First-principles data

formula  symmetry  case  functional  result
LaCeNp2O6  Pm  temperature: 1600  PET-OMat, by classical dynamics  mean linear thermal expansion from 300 K to 1600 K in dynamics under a universal potential 27.7 10⁻⁶/K
U₄BC₃  C2/m, #12  temperature: 1600  PET-OMat, by classical dynamics  mean linear thermal expansion from 300 K to 1600 K in dynamics under a universal potential 7.7 10⁻⁶/K
ScIrB₂  Pnma, #62  temperature: 1600  PET-MAD  mean linear thermal expansion from 300 K to 1600 K in dynamics under a universal potential 10.6 10⁻⁶/K; largest less least expansion among the cell's axes, from 300 K to 1600 K, in dynamics under a universal potential 6.6 10⁻⁶/K